Calculated properties

excess carbon atom in a-Mo₂C, in one cell, at the highest saddle of the easiest endless path, with nearby atoms Mo 1.91, Mo 1.98, Mo 2.14, Mo 2.15, C 2.18 Å away / r²SCAN (remark: a learned potential made the glass) / imaginary vibrational frequency of C in the fixed host (lowest of three modes): 133 cm⁻¹ / vibrational frequency of C in the fixed host (middle of three modes): 581 cm⁻¹ / vibrational frequency of C in the fixed host (highest of three modes): 911 cm⁻¹